monoclinic Pt5Pd5Ti2 (space group C2/m)
functional: r²SCAN
shear modulus: 81 GPa
Young's modulus: 217 GPa

LaB2C (space group R-3m)
functional: r²SCAN
shear modulus: 103 GPa
Young's modulus: 249 GPa

rhombohedral ordered In0.5Ga0.5As0.5P0.5 (space group R3m)
functional: r²SCAN+rVV10
shear modulus: 38 GPa
Young's modulus: 97 GPa

orthorhombic CoHfGe2 (space group Pbam)
functional: GGA-PBEsol
shear modulus: 89 GPa
Young's modulus: 226 GPa

SrCu2GeS4 (space group I-42m)
functional: r²SCAN
shear modulus: 20 GPa
Young's modulus: 55 GPa

monoclinic BiPb2AsTe2 (space group C2/c)
functional: r²SCAN+rVV10
shear modulus: 31 GPa
Young's modulus: 76 GPa

orthorhombic gadolinium scandate
functional: r²SCAN
shear modulus: 89 GPa
Young's modulus: 228 GPa

Ca4LaO(BO3)3 (space group Cm)
functional: r²SCAN
shear modulus: 41 GPa
Young's modulus: 109 GPa

orthorhombic Cu5Ni5Y2 (space group Pmmm)
functional: r²SCAN
shear modulus: 65 GPa
Young's modulus: 170 GPa

trigonal W2Ti (space group P-3m1)
functional: r²SCAN
shear modulus: 86 GPa
Young's modulus: 231 GPa

tetragonal Pd2Ti3 (space group P4/mmm)
functional: r²SCAN
shear modulus: 56 GPa
Young's modulus: 149 GPa

AlZr4Se8 (space group F-43m)
functional: r²SCAN
shear modulus: 27 GPa
Young's modulus: 71 GPa

tetragonal V2BiGdO8 (space group I-4m2)
functional: r²SCAN+U
shear modulus: 43 GPa
Young's modulus: 116 GPa

orthorhombic Zr2MnN3 (space group Immm)
functional: r²SCAN
shear modulus: 142 GPa
Young's modulus: 357 GPa

rhombohedral TlAsO3 (space group R-3)
functional: r²SCAN+rVV10
shear modulus: 32 GPa
Young's modulus: 77 GPa

cubic TlMoHf2 (space group Fm-3m)
functional: r²SCAN
shear modulus: 38 GPa
Young's modulus: 106 GPa

monoclinic Zn2Na2S3 (space group P21/c)
functional: r²SCAN
shear modulus: 18 GPa
Young's modulus: 46 GPa

tetragonal PdCrTi2 (space group P4/mmm)
functional: r²SCAN
shear modulus: 63 GPa
Young's modulus: 165 GPa

monoclinic InCd2CuSe4 (space group Cm)
functional: r²SCAN+rVV10
shear modulus: 17 GPa
Young's modulus: 47 GPa

monoclinic Pb2TeO5 (space group C2/c)
functional: r²SCAN+rVV10
shear modulus: 37 GPa
Young's modulus: 97 GPa

hexagonal Ni4TbB (space group P6/mmm)
functional: r²SCAN
shear modulus: 84 GPa
Young's modulus: 218 GPa

NbTe4 (space group P4/mcc)
functional: r²SCAN+rVV10
shear modulus: 25 GPa
Young's modulus: 63 GPa

spinel cadmium aluminum selenide
functional: r²SCAN
shear modulus: 29 GPa
Young's modulus: 76 GPa

tetragonal Zr3Te2 (space group I4/mmm)
functional: r²SCAN+D4
shear modulus: 34 GPa
Young's modulus: 82 GPa